Computed values

Task: estimate the r2SCAN+rVV10 result for a free-standing (001)-oriented anatase TiO2 film (I41/amd, 6 cation layers thick) (double-sided adsorption, 3 HCl per side per (2×2) cell of 57 Å²) (remark: not checked against measurements; sensitive to the arrangement of H).
Answer: average Bader charge on the cations of cation plane 1, counting from the surface of higher vacuum energy 2.30 e, average Bader charge on the cations of cation plane 2, counting from the surface of higher vacuum energy 2.36 e, average Bader charge on the cations of cation plane 3, counting from the surface of higher vacuum energy 2.36 e, average Bader charge on the cations of cation plane 4, counting from the surface of higher vacuum energy 2.36 e, average Bader charge on the cations of cation plane 5, counting from the surface of higher vacuum energy 2.36 e and average Bader charge on the cations of cation plane 6, counting from the surface of higher vacuum energy 2.30 e